DFT results

LAK on r2SCAN geometries run on amorphous InGaZnO4 with a low mass density of 5.53 g cm⁻³, O atom (bonded to 1 Ga and 2 Zn; 3.46 Å from the defect) at an O vacancy (charge 0; the missing O was bonded to 1 In, 1 Ga and 2 Zn; nearest metals Ga at 1.6 Å, Zn at 1.8 Å, In at 2.2 Å, Zn at 2.6 Å and Ga at 3.5 Å) (remark: such values missed their lab check; a learned potential made the glass) finished: ¹⁷O quadrupolar coupling constant C_Q = 4.37 MHz